First-principles data

## MgIn2Se4 in R-3m, at 600 K
r²SCAN+rVV10 results
a-axis lattice thermal conductivity of a single 100 nm grain: 3.0 W/m·K
single-grain lattice thermal conductivity κl (b axis, 100 nm grain): 3.0 W/m·K
grain-interior phonon thermal conductivity parallel to c at 100 nm grain size: 0.48 W/m·K

## PbTiO3 in R-3, at 300 K
r²SCAN+rVV10 results
a-axis lattice thermal conductivity of a single 100 nm grain: 4.5 W/m·K
single-grain lattice thermal conductivity κl (b axis, 100 nm grain): 4.5 W/m·K
grain-interior phonon thermal conductivity parallel to c at 100 nm grain size: 1.0 W/m·K

## Ba4AgAuO6 in Cmcm, temp. 300 K
DFT (r2SCAN) results
a-axis lattice thermal conductivity of a single 100 nm grain: 2.2 W/m·K
single-grain lattice thermal conductivity κl (b axis, 100 nm grain): 1.9 W/m·K
grain-interior phonon thermal conductivity parallel to c at 100 nm grain size: 1.7 W/m·K

## La2MgZnS5 in Cmc21, at 300 K
DFT (r2SCAN) results
a-axis lattice thermal conductivity of a single 100 nm grain: 2.5 W/m·K
single-grain lattice thermal conductivity κl (b axis, 100 nm grain): 1.4 W/m·K
grain-interior phonon thermal conductivity parallel to c at 100 nm grain size: 1.3 W/m·K

## Tm(SO4)(OH) in P21/c, temp. 300 K
DFT (r2SCAN) results
a-axis lattice thermal conductivity of a single 100 nm grain: 1.6 W/m·K
single-grain lattice thermal conductivity κl (b axis, 100 nm grain): 1.3 W/m·K
grain-interior phonon thermal conductivity parallel to c at 100 nm grain size: 1.7 W/m·K

## AgSeO4 in C2/c, temp. 300 K
DFT (r2SCAN) results
a-axis lattice thermal conductivity of a single 100 nm grain: 2.9 W/m·K
single-grain lattice thermal conductivity κl (b axis, 100 nm grain): 0.91 W/m·K
grain-interior phonon thermal conductivity parallel to c at 100 nm grain size: 2.9 W/m·K

## ZrP2S7 in Fddd, at 300 K
r²SCAN+rVV10 results
a-axis lattice thermal conductivity of a single 100 nm grain: 1.1 W/m·K
single-grain lattice thermal conductivity κl (b axis, 100 nm grain): 1.4 W/m·K
grain-interior phonon thermal conductivity parallel to c at 100 nm grain size: 1.6 W/m·K

## RuP2O7 in P-1, at 600 K
DFT (r2SCAN) results
a-axis lattice thermal conductivity of a single 100 nm grain: 3.6 W/m·K
single-grain lattice thermal conductivity κl (b axis, 100 nm grain): 3.0 W/m·K
grain-interior phonon thermal conductivity parallel to c at 100 nm grain size: 2.6 W/m·K

## ordered CuIn0.5Ga0.5O2 in P-3m1, temp. 600 K
DFT (r2SCAN) results
a-axis lattice thermal conductivity of a single 100 nm grain: 3.4 W/m·K
single-grain lattice thermal conductivity κl (b axis, 100 nm grain): 3.4 W/m·K
grain-interior phonon thermal conductivity parallel to c at 100 nm grain size: 6.1 W/m·K

## CrVO3 in R-3, at 600 K
r²SCAN+U results
a-axis lattice thermal conductivity of a single 100 nm grain: 9.7 W/m·K
single-grain lattice thermal conductivity κl (b axis, 100 nm grain): 9.7 W/m·K
grain-interior phonon thermal conductivity parallel to c at 100 nm grain size: 11 W/m·K

## NiV(PO4)2 in P21/m, at 600 K
r²SCAN+U results
a-axis lattice thermal conductivity of a single 100 nm grain: 4.1 W/m·K
single-grain lattice thermal conductivity κl (b axis, 100 nm grain): 3.5 W/m·K
grain-interior phonon thermal conductivity parallel to c at 100 nm grain size: 3.5 W/m·K

## TaNiS5 in Cmcm, at 600 K
r²SCAN+rVV10 results
remark: metallic, and in good metals electrons carry most of the heat; the lattice part leaves out scattering by electrons, so may be too high
a-axis lattice thermal conductivity of a single 100 nm grain: 8.3 W/m·K
single-grain lattice thermal conductivity κl (b axis, 100 nm grain): 0.67 W/m·K
grain-interior phonon thermal conductivity parallel to c at 100 nm grain size: 4.0 W/m·K

## Ni2GaSeS2 in P1, temp. 600 K
DFT (r2SCAN) results
a-axis lattice thermal conductivity of a single 100 nm grain: 1.4 W/m·K
single-grain lattice thermal conductivity κl (b axis, 100 nm grain): 1.4 W/m·K
grain-interior phonon thermal conductivity parallel to c at 100 nm grain size: 1.4 W/m·K

## Mg3SeS2 in Immm, temp. 300 K
DFT (r2SCAN) results
a-axis lattice thermal conductivity of a single 100 nm grain: 4.2 W/m·K
single-grain lattice thermal conductivity κl (b axis, 100 nm grain): 3.8 W/m·K
grain-interior phonon thermal conductivity parallel to c at 100 nm grain size: 3.2 W/m·K

## ErBi2O4Br in P4/mmm, temp. 600 K
DFT (r2SCAN) results
a-axis lattice thermal conductivity of a single 100 nm grain: 3.6 W/m·K
single-grain lattice thermal conductivity κl (b axis, 100 nm grain): 3.6 W/m·K
grain-interior phonon thermal conductivity parallel to c at 100 nm grain size: 0.60 W/m·K

## ZnIn2SnAs4 in I-42m, temp. 600 K
r²SCAN+rVV10 results
a-axis lattice thermal conductivity of a single 100 nm grain: 3.5 W/m·K
single-grain lattice thermal conductivity κl (b axis, 100 nm grain): 3.5 W/m·K
grain-interior phonon thermal conductivity parallel to c at 100 nm grain size: 3.4 W/m·K

## As2O5 (arsenic pentoxide) in P41212, temp. 600 K
DFT (r2SCAN) results
a-axis lattice thermal conductivity of a single 100 nm grain: 1.6 W/m·K
single-grain lattice thermal conductivity κl (b axis, 100 nm grain): 1.6 W/m·K
grain-interior phonon thermal conductivity parallel to c at 100 nm grain size: 3.9 W/m·K

## Mg2MnSc2S6 in C2/m, temp. 600 K
DFT (r2SCAN) results
a-axis lattice thermal conductivity of a single 100 nm grain: 1.6 W/m·K
single-grain lattice thermal conductivity κl (b axis, 100 nm grain): 1.2 W/m·K
grain-interior phonon thermal conductivity parallel to c at 100 nm grain size: 1.3 W/m·K

## CdBeSe2 in Cm, temp. 300 K
DFT (r2SCAN) results
a-axis lattice thermal conductivity of a single 100 nm grain: 2.1 W/m·K
single-grain lattice thermal conductivity κl (b axis, 100 nm grain): 4.6 W/m·K
grain-interior phonon thermal conductivity parallel to c at 100 nm grain size: 3.1 W/m·K

## Sr3WO6 (tristrontium tungstate) in P21/c, temp. 300 K
DFT (r2SCAN) results
a-axis lattice thermal conductivity of a single 100 nm grain: 1.4 W/m·K
single-grain lattice thermal conductivity κl (b axis, 100 nm grain): 1.4 W/m·K
grain-interior phonon thermal conductivity parallel to c at 100 nm grain size: 1.5 W/m·K

## scheelite-type lutetium orthovanadate, temp. 600 K
DFT (r2SCAN) results
a-axis lattice thermal conductivity of a single 100 nm grain: 2.9 W/m·K
single-grain lattice thermal conductivity κl (b axis, 100 nm grain): 2.9 W/m·K
grain-interior phonon thermal conductivity parallel to c at 100 nm grain size: 2.5 W/m·K

## Li2ThP2 in P-3m1, temp. 300 K
DFT (r2SCAN) results
a-axis lattice thermal conductivity of a single 100 nm grain: 5.2 W/m·K
single-grain lattice thermal conductivity κl (b axis, 100 nm grain): 5.2 W/m·K
grain-interior phonon thermal conductivity parallel to c at 100 nm grain size: 2.0 W/m·K

## ordered CdSe0.25S0.75 in Pmn21, temp. 300 K
r²SCAN+rVV10 results
a-axis lattice thermal conductivity of a single 100 nm grain: 2.7 W/m·K
single-grain lattice thermal conductivity κl (b axis, 100 nm grain): 2.7 W/m·K
grain-interior phonon thermal conductivity parallel to c at 100 nm grain size: 3.0 W/m·K

## Li6Gd(BO3)3 (lithium gadolinium borate) in P21/c, temp. 300 K
DFT (r2SCAN) results
a-axis lattice thermal conductivity of a single 100 nm grain: 1.4 W/m·K
single-grain lattice thermal conductivity κl (b axis, 100 nm grain): 1.8 W/m·K
grain-interior phonon thermal conductivity parallel to c at 100 nm grain size: 1.6 W/m·K

## FeScIn2O6 in R3, temp. 300 K
r²SCAN+U results
a-axis lattice thermal conductivity of a single 100 nm grain: 6.1 W/m·K
single-grain lattice thermal conductivity κl (b axis, 100 nm grain): 6.1 W/m·K
grain-interior phonon thermal conductivity parallel to c at 100 nm grain size: 5.8 W/m·K

## MgV5O12 in P1, temp. 300 K
r²SCAN+U results
a-axis lattice thermal conductivity of a single 100 nm grain: 2.4 W/m·K
single-grain lattice thermal conductivity κl (b axis, 100 nm grain): 1.6 W/m·K
grain-interior phonon thermal conductivity parallel to c at 100 nm grain size: 1.7 W/m·K

## Ba3TeO6 in R-3, at 600 K
DFT (r2SCAN) results
a-axis lattice thermal conductivity of a single 100 nm grain: 1.4 W/m·K
single-grain lattice thermal conductivity κl (b axis, 100 nm grain): 1.4 W/m·K
grain-interior phonon thermal conductivity parallel to c at 100 nm grain size: 1.2 W/m·K

## Cd2OS in Cmc21, temp. 300 K
DFT (r2SCAN) results
a-axis lattice thermal conductivity of a single 100 nm grain: 3.0 W/m·K
single-grain lattice thermal conductivity κl (b axis, 100 nm grain): 1.7 W/m·K
grain-interior phonon thermal conductivity parallel to c at 100 nm grain size: 2.1 W/m·K

## Ce3ZnAlS7 in P63, temp. 300 K
DFT (r2SCAN) results
a-axis lattice thermal conductivity of a single 100 nm grain: 1.0 W/m·K
single-grain lattice thermal conductivity κl (b axis, 100 nm grain): 1.0 W/m·K
grain-interior phonon thermal conductivity parallel to c at 100 nm grain size: 1.5 W/m·K

## SrNb2O6 (strontium metaniobate) in C2/m, temp. 300 K
DFT (r2SCAN) results
a-axis lattice thermal conductivity of a single 100 nm grain: 3.1 W/m·K
single-grain lattice thermal conductivity κl (b axis, 100 nm grain): 6.5 W/m·K
grain-interior phonon thermal conductivity parallel to c at 100 nm grain size: 2.7 W/m·K

## Ca2GeB2O7 in P-421m, temp. 300 K
DFT (r2SCAN) results
a-axis lattice thermal conductivity of a single 100 nm grain: 4.9 W/m·K
single-grain lattice thermal conductivity κl (b axis, 100 nm grain): 4.9 W/m·K
grain-interior phonon thermal conductivity parallel to c at 100 nm grain size: 4.0 W/m·K

## NaNbSeS in P63mc, at 300 K
DFT (r2SCAN) results
a-axis lattice thermal conductivity of a single 100 nm grain: 9.1 W/m·K
single-grain lattice thermal conductivity κl (b axis, 100 nm grain): 9.1 W/m·K
grain-interior phonon thermal conductivity parallel to c at 100 nm grain size: 2.2 W/m·K